Computed values

With GLLB-SC, we obtain for LiNbO3-type zinc metatitanate [R3c] a calculated band gap of 5.1 eV. When ZnTiO3 (R-3) is measured, the band gap is 3.1 eV.
Calculations on Ga4Li3PdBa2 [P-4m2] with r2SCAN+SOC yield a calculated band gap of 0.0 eV.
Calculations on SnGeSi7C3 [Cm] (-4.5% biaxial strain in the (001) plane, other dimensions held) with MGGAC yield a calculated band gap of 0.0 eV.
Calculations on Al3Ga5Se7S [P3m1] (pressure: 1.5 GPa) with rev-vdW-DF2 yield a calculated band gap of 0.8 eV.
With HSEsol, we obtain for PtIrBa2Se6 [Fm-3m] a calculated band gap of 0.0 eV.
With HSE, we obtain for CaLaCuS3 [Cmcm] a calculated band gap of 2.2 eV.
With evGW0@PBEsol, we obtain for ruthenium(VIII) oxide [C2/c] a calculated band gap of 5.2 eV.
Calculations on MgCaRb2Sb2 [P-4m2] (in the Rb2CaMgBi2 lattice) with DD-RSH-CAM yield a calculated band gap of 1.7 eV.
Calculations on LiBSe2 [I-42d] (-1.5% uniaxial strain along [001], other dimensions held) with HSE yield a calculated band gap of 2.7 eV.
With WC, we obtain for PdTa [P4/nmm] (under uniaxial strain of -1% in the [100] direction) a calculated band gap of 0.0 eV.
With HSE12s, we obtain for GaFeO4 [I41md] a calculated band gap of 0.0 eV.
With HISS, we obtain for Zn4Au5Ge [P4/mmm] (pressure: 8 GPa) a calculated band gap of 0.0 eV.
With DFT-LDA, we obtain for Al2Se5 [C2/m] (pressure: 3 GPa) a calculated band gap of 1.1 eV.
Calculations on krypton [Im-3m] with SCAN0 yield a calculated band gap of 9.8 eV. In the lab, Kr (solid, Fm-3m) shows a band gap of 11.61 eV.
Calculations on CoVGe [Pnma] (+2% equibiaxial strain in (100)) with r²SCAN yield a calculated band gap of 0.0 eV.
Calculations on Ag2HgSiS3Te [Cm] (+2% biaxial strain in the (010) plane) with M08-SO yield a calculated band gap of 2.9 eV.
Calculations on CsCl-type GaRh with DFT-LDA yield a calculated band gap of 0.0 eV.
Calculations on AlGa3Zn2O8 [R-3m] (applied [1-100]–[0001] shear of +5.4%) with HSE06@PBE yield a calculated band gap of 4.6 eV.
Calculations on CoPt2TiGe2 [P-6m2] with GGA-PBEsol yield a calculated band gap of 0.0 eV.
With HSE, we obtain for Ca2HfTiO6 [I4/m] a calculated band gap of 4.6 eV.
Calculations on Ni2AsI [R3m] (pressure: 0.5 GPa) with r2SCAN+rVV10 yield a calculated band gap of 0.0 eV.
Calculations on Sn2S3Se [P-1] with HSE06@PBE yield a calculated band gap of 1.8 eV.
Calculations on AgCu2AsSe4 [I-42m] (on the lattice of AgCu2SbSe4) with r²SCAN yield a calculated band gap of 0.0 eV.
Calculations on Sn3GaNi2Ca2 [Cm] (pressure: 0.5 GPa) with HSE12s yield a calculated band gap of 0.0 eV.